Simulation summary

## PtSeS [P2/m]
r2SCAN results
EPC constant λ at an n-type doping level of 0.1 electrons/atom (r2SCAN): 0.52
ω_log (r2SCAN, electron doping of 0.1 e/atom): 15.1 meV
anisotropic Tc at a doping of 0.1 electrons per atom (r2SCAN): 2.3 K
SC transition temperature (r2SCAN, electron-doped, 0.1 e⁻/atom): 2.3 K